Q: What does PET-OMAD-S (machine-learned potential) give for a neutral vacant In site in cubic AgIn2 (Fm-3m) (24-atom supercell, In-rich conditions)?
A: The formation energy is 1.1 eV.

Task: estimate the PBEsol result for a neutral vacant Se site (site 1 of 3) in rhombohedral Cd5Zn2S4Se3 (R3m) (supercell size: 42 atoms, reference: pure elements).
Answer: formation energy 2.3 eV

Task: estimate the TM result for a neutral Al interstitial in In4GaAl3N8 (Pm) (32-atom cell, from the pure elements) (remark: doubtful: it includes the strain energy of another functional's geometry).
Answer: formation energy 3.2 eV

Q: What does HSE06 give for a neutral interstitial N atom in trigonal MgLaPt (P31m) (supercell size: 27 atoms, reference: pure elements) (remark: doubtful: it includes the strain energy of another functional's geometry)?
A: The formation energy is -0.9 eV.

Task: estimate the PBEsol result for a neutral N vacancy (next to 1 Mo and 5 Ta) in Ta2MoAlN2 (P21/m) (24-atom cell, from the pure elements).
Answer: formation energy 2.5 eV

Task: estimate the r2SCAN+SOC result for a neutral C interstitial in LaPt4Ge12 (Im-3) (34-atom cell, from the pure elements) (remark: doubtful: it includes the strain energy of another functional's geometry).
Answer: formation energy 2.4 eV

Q: What does r2SCAN+rVV10 give for a neutral vacant Cu site (site 2 of 5) in orthorhombic SrZrCu10 (Pmmm) (supercell size: 24 atoms, reference: pure elements)?
A: The formation energy is 1.1 eV.

Task: estimate the SOGGA result for a neutral vacant Cu site (next to 4 Cu, 3 Ga, 3 Sc and 1 Zr) in hexagonal ScZrCu4Ga2 (P-6m2) (supercell size: 32 atoms, reference: pure elements) (remark: doubtful: it includes the strain energy of another functional's geometry).
Answer: formation energy 1.1 eV